Computed values

A neutral zirconium vacancy (site 1 of 2) in Hf$_2$Zr$_2$NbS$_{10}$ (P3m1) (pure-element reservoirs, 45-atom supercell) was studied in r²SCAN+rVV10 (remark: doubtful: it includes the strain energy of another functional's geometry), where its defect formation enthalpy ΔH$_f$ equals 8.20 eV.

A (100) film of BeTl$_2$SiTe$_4$ (thickness: approx. 8 Å, indexing: ordered cell, substitution: S for outermost Te) was studied in BEEF-vdW, where its ionization potential equals 6.02 eV.

Pt$_3$Cu$_4$Pb (P-1) was studied in vdW-DF-cx, where its theoretical energy gap equals 0.00 eV.

LaAgZn2 (Fm-3m) was studied in rMS-RPBEl, where its mean density of states in a window of roughly ±0.4 eV centred on E$_F$ equals 0.451 states/eV per atom.

An yttrium-for-gadolinium substitution in MgGdAg (P31m) (1-in-9 replacement) was studied in HISS (remark: not the ground state), where its mean density of states in a window of roughly ±0.4 eV centred on E$_F$ equals 0.576 states/eV per atom, its spin polarisation near the Fermi level equals 3.60 %, its net spin magnetisation per cell equals 65.22 Bohr magnetons and its max. atomic spin moment m$_s$ equals 7.404 Bohr magnetons.

Within HSE06, TiVO4 (P21/m) is found to have a cell parameter a of 5.848 Å, a b of 3.674 Å, a lattice parameter c of 8.904 Å, a crystallographic density D$_x$ of 2.827 g/cm³, a mean NN distance of 1.762 Å and a lattice parameter β (conventional cell) of 91.45 degrees.

Within PBEsol, a germanium-for-indium substitution in La$_6$In$_2$NO (Fm-3m) (1-in-8 replacement) is found to have a mean density of states in a window of roughly ±0.4 eV centred on E$_F$ of 0.580 states/eV per atom.

Within PBEsol, Co substituting for Mn (site 2 of 2) in CaMn2SnO6 (R3) (1 in 8) (remark: doubtful: the moment doesn't fit the electron count, so bands are partly filled on this k-mesh) is found to have a theoretical energy gap between occupied and unoccupied states of 0.000 eV.

Within r2SCAN, In substituting for Ga (site 3 of 3) in Ga3AlAs2Sb2 (Pm) (1 in 12) is found to have a substitution energy E$_{sub}$ of 0.38 eV.

The (110) surface plane of B19 TiPt (film 8.2 angstroms in thickness) was studied in r²SCAN+SOC, where its mean density of states in a window of roughly ±0.2 eV centred on E$_F$ equals 0.748 states/eV per atom.

Within r²SCAN+rVV10, CaNiN (P4$_2$/mmc) is found to have a mean density of states in a window of roughly ±0.4 eV centred on E$_F$ of 0.458 states/eV per atom.

Within r2SCAN, a neutral nitrogen interstitial defect in ZrAsS (C2/m) (pure-element reservoirs, 30-atom supercell) is found to have a defect formation enthalpy ΔH$_f$ of 0.91 eV.

Within r²SCAN+D3(BJ)-ATM, AgSnBi (I4mm) (remark: doubtful) is found to have a mean Fermi speed of 8.578 10⁵ m/s.

The (010) surface plane of Mg$_8$Au$_3$Bi$_2$ (Cmmm) (film 14.6 angstroms in thickness) was studied in HSE12s (remark: doubtful: it includes the strain energy of another functional's geometry), where its surface formation energy equals 0.60 J m-2.

Within optB88-vdW, a (11-20) film of LaIrZn (about 11 Å thick, with Pt for the outermost Ir) is found to have an E$_{vac}$ − E$_F$ of 3.13 eV.

A manganese-for-chromium substitution in CrF$_5$ (Pbcm) (1-in-4 replacement) was studied in HSE06 (remark: doubtful), where its theoretical widest gap in the density of states around E$_F$ equals 1.782 eV.

NbMnRuIr (F-43m) was studied in HSE06, where its theoretical energy gap equals 0.00 eV.

Within r2SCAN, a zinc-for-silicon substitution in Y$_2$PtSi$_3$ (P6/mmm) (1-in-12 replacement) is found to have a substitution energy E$_{sub}$ of 0.75 eV.

Within HSE06, the (010) surface plane of Ba$_2$SeTe (Pmmn) (film 13.5 angstroms in thickness) is found to have a theoretical energy gap of 2.41 eV.

The (010) surface plane of ScNbO$_4$ (C2/c) (film 15.7 angstroms in thickness) was studied in GAM (remark: doubtful: the cells may differ in a second way, such as a distortion that only some of them made, so their differences needn't come from the stated change), where its conduction band minimum below the vacuum level equals 3.21 eV.

K$_2$PdTe$_2$ (Immm) was studied in r2SCAN, where its cell parameter a equals 4.017 Å, its b equals 7.937 Å, its lattice parameter c equals 10.30 Å, its crystallographic density D$_x$ equals 4.449 g/cm³, its mean NN distance equals 3.015 Å and its average nearest-neighbor distance around Pd (CN = 4) equals 2.666 Å.

The (100) surface of MgZnO2 (Pmma) (19.1 Å film) was studied in r2SCAN, where its ionization potential equals 5.29 eV.

The (11-20) surface plane of BeCd$_3$S$_2$Te$_2$ (R3m) (film 6.3 angstroms in thickness) was studied in r2SCAN, where its conduction band minimum below the vacuum level equals 3.77 eV.

Within HSE12s, the (101) surface plane of Sc$_5$PtIn$_4$ (P4/mmm) (film 9.6 angstroms in thickness) is found to have a theoretical energy gap of 0.00 eV.

Within r2SCAN, BaCuSn (P4/nmm) is found to have a heat of formation of -0.43 eV per atom.

The (100) surface plane of CsGaBr$_4$ (Pnma) (film 12.2 angstroms in thickness) was studied in PBEsol, where its surface formation energy equals 0.06 J m-2.

The (11-20) surface plane of Cd$_2$Zn$_3$STe$_4$ (R3m) (film 8.6 angstroms in thickness) was studied in HSE06, where its theoretical energy gap equals 2.43 eV.

Within optPBE-vdW, a neutral F vacancy in MnS2O6F2 (P-3) (33-atom cell) is found to have a theoretical widest gap in the density of states around E$_F$ of 1.677 eV and a theoretical energy gap between occupied and unoccupied states of 0.761 eV.

Al substituting for Co in CoC4N6 (Pnnm) (1 in 4) was studied in r2SCAN (remark: doubtful: the cells may be in different spin or electronic states, so their differences needn't come from the stated change), where its theoretical widest gap in the density of states around E$_F$ equals 1.170 eV and its theoretical energy gap between occupied and unoccupied states equals 0.000 eV.

MoWRe$_2$S$_4$Te$_4$ (Cm) was studied in r²SCAN+D3(BJ), where its average nearest-neighbor distance around Mo (CN = 6) equals 2.486 Å and its average nearest-neighbor distance around W (CN = 6) equals 2.520 Å.

The (110) surface plane of Ti$_4$NbCN$_4$ (I4/mmm) (film 8.5 angstroms in thickness) was studied in r2SCAN, where its E$_{vac}$ − E$_F$ equals 2.94 eV.

Within HSE06, V$_4$In$_2$CN (P-3m1) is found to have a theoretical energy gap of 0.00 eV.